DFT results

Compound; Space group; Case; expt.; Method; Result
Pt2FeGa intermetallic; I4/mmm, tetragonal; -; -; r²SCAN; average volume per atom 14.2 A^3/atom
rock salt-derived Mg2NbN3; C2/m, monoclinic; -; -; r²SCAN; average volume per atom 10.4 A^3/atom
Co3Cu5 intermetallic; P4/mmm, tetragonal; (104) facet; -; r²SCAN; γ_surf 1.88 J m-2
CaSn(CO3)2; P63/mmc, hexagonal; -; -; r²SCAN; "theoretical density 3.42 g/cc; E_hull (compound itself excluded from the hull) 210 meV per atom; cohesive energy (E_coh) 5.53 eV/atom"
cobalt nickel boride (Co4NiB); Cmcm, orthorhombic; double counting: fixed, bands: pbesol, kelvin: 600; -; PBEsol+DMFT at 600 K with a fixed double counting, paramagnetic; "gap in the paramagnetic DMFT spectral function 0.0 eV; DFT+DMFT mass enhancement factor 3.63; DMFT electronic specific heat coefficient per formula unit 192.6 mJ/(mol K²); maximum single-axis long-lived local moment of the paramagnetic phase from DMFT 1.24 Bohr magnetons; largest single-axis instantaneous local moment from dynamical mean-field theory 1.75 Bohr magnetons"
NaFe2CrOF8; Pnma, orthorhombic; -; -; r²SCAN+U; ΔHf -2.67 eV/atom
Cs7(CN)Cl6; P1, triclinic; -; -; r²SCAN; magnetic moment per atom 0.00 μB per atom
GeRu2O6; Cmmm, orthorhombic; -; -; r²SCAN; "theoretical density 6.72 g/cc; E_hull (compound itself excluded from the hull) 43 meV per atom; cohesive energy (E_coh) 5.08 eV/atom; total density of states (TDOS) at EF 0.22 per eV per atom"
romarchite (tin monoxide); -; -; formation enthalpy = -280.71 kJ/mol, or -1.4547 eV/atom (tetragonal, 298 K); r²SCAN+rVV10; ΔHf -1.43 eV/atom
lanthanum scandium niobium sulfide (LaSc2NbS6); Cm, monoclinic; -; -; r²SCAN+rVV10; theoretical VBM–CBM gap 0.61 eV
NaMoSi2O6; C2/c, monoclinic; -; -; HSE06; theoretical smallest direct gap 3.91 eV
sodium iron nitride (Na3FeN2); Ia-3, cubic; -; -; r²SCAN; theoretical VBM–CBM gap 1.38 eV
Ca3TiOS4; Cm, monoclinic; -; -; r²SCAN; "theoretical density 2.79 g/cc; E_hull (compound itself excluded from the hull) 86 meV per atom; cohesive energy (E_coh) 5.20 eV/atom; total density of states (TDOS) at EF 0.10 per eV per atom"
SrCd2Te2O7; C2, monoclinic; -; -; AFQMC on cohesion (against r²SCAN); AFQMC correction to the cohesive energy -0.04 eV/atom
Hf3Nb5S4; C2/m; -; -; r²SCAN; average volume per atom 18.3 A^3/atom
scandium chromium oxide (ScCrO2); P2/c, monoclinic; -; -; r²SCAN; "G 62 GPa; E 163 GPa"
Mn2Co3; R-3m; -; -; r²SCAN; ΔHf -0.03 eV/atom
L10 NiPd; -; -; -; r²SCAN; "theoretical density 10.63 g/cc; E_hull (compound itself excluded from the hull) 50 meV per atom; cohesive energy (E_coh) 4.34 eV/atom; total density of states (TDOS) at EF 1.29 per eV per atom"
Mg3Ni2Fe7O15F; R3m, rhombohedral; -; -; HSE06; theoretical smallest direct gap 2.65 eV
NiIn2O5; P42/mbc; -; -; r²SCAN+U; ΔHf -1.44 eV/atom
titanium platinum antimonide (Ti3Pt4Sb4); I-42m, tetragonal; -; -; r²SCAN; ΔHf -0.88 eV/atom
strontium nickel oxide (Sr3NiO5); I4/mmm, tetragonal; -; -; r²SCAN+U; "site magnetic moment (max.) 1.36 Bohr magnetons; μ0M 0.00 T; energy change from FM to the most stable non-FM ordering -2 meV per magnetic atom"
barium platinum oxide (BaPt2O5); P-6m2, hexagonal; -; -; r²SCAN; ΔHf -1.29 eV/atom
zirconium oxide (Zr3O); P6/mmm, hexagonal; -; -; PBEsol; "G 75 GPa; E 190 GPa"